Simulation summary

| crystal | space group | case | method | remark | result |
|---|---|---|---|---|---|
| HfWO4 | I41md, no. 109 | (100) surface plane, film thickness 10.2 Å | GGA-PBEsol | - | E_vac − EF 3.90 eV |
| Ti5Se4 | I4/m, no. 87 | (101) surface plane, film thickness 6.5 Å | r²SCAN | - | E_vac − EF 3.55 eV |
| BaLaPd2Ga2 | P-3m1, no. 164 | - | GGA-PBEsol | - | average volume per atom 23.8 A^3/atom |
| FrLuS2 | P63/mmc | (11-20) surface, 4.0 Å film | GGA-PBEsol | - | ionization potential 5.03 eV |
| Fe2Co2PtNi3 | Pmm2, no. 25 | Va_Fe⁰ (next to 6 Co and 6 Ni), 32-atom simulation cell, with respect to the elemental phases | optPBE-vdW | doubtful: it includes the strain energy of another functional's geometry | ΔEf 2.00 eV |
| Y4Sc3GaC4O4 | Pm | - | r²SCAN | - | electron effective mass m* 0.49 m_e |
| W2Mo4C5Si | P3m1, no. 156 | - | r2SCAN+SOC | - | electronic density of states near the Fermi level (within about 0.4 eV) 0.322 states/eV per atom |
| Ag7Cu | Cmmm, no. 65 | (100) surface plane, film thickness 7.8 Å | r²SCAN | - | average distance from each atom to its closest neighbor 2.723 Å; slab thickness between the outermost nuclei 7.295 Å; shortest interatomic contact 2.661 Å |
| YScInAl | F-43m, no. 216 | Va_Sc⁰, 32-atom simulation cell, with respect to the elemental phases | r²SCAN | - | ΔEf 1.53 eV |
| Ca2ScPt4Si3 | C222, no. 21 | Va_Ca⁰, 30-atom simulation cell | MS0 | doubtful: the average over energy may be far from the value at the Fermi level itself, and can even change the other way | electronic density of states near the Fermi level (within about 0.4 eV) 0.530 states/eV per atom |
| Fe3Al2Ge | P63/mmc, no. 194 | Ru_Fe, 1 out of 18 | MS-PBEl | - | electronic density of states near the Fermi level (within about 0.4 eV) 0.422 states/eV per atom; spin polarization near EF -37.35 %; total magnetization of the cell 29.28 Bohr magnetons; maximum local spin moment 1.944 Bohr magnetons |
| InGa6P7 | Imm2 | neutral P interstitial, 28-atom cell, from the pure elements | SevenNet-l3i5 (machine-learned potential) | - | ΔEf 2.33 eV |